Computed values

We ran r2SCAN on CaRh2GaGe [P4/nmm] and found that its unit cell dimension a is 4.169 Å, its c-axis length is 10.25 Å, its theoretical density is 7.235 g/cc, its average nearest-neighbor distance is 2.605 Å and its shortest interatomic distance d_min is 2.442 Å.
We ran PBEsol on an Au-on-Ru substitution (site 4 of 6) in Mo-Ru-Co compound MoRu6Co3 [P3m1, trigonal] (Au doping level: 4.17%) and found that its unit cell dimension a is 2.669 Å, its c-axis length is 20.78 Å, its ⟨d_NN⟩ (dopant site, 12-fold coordination) is 2.687 Å and its per-atom volume change ΔV/V_0 is 0.655 %.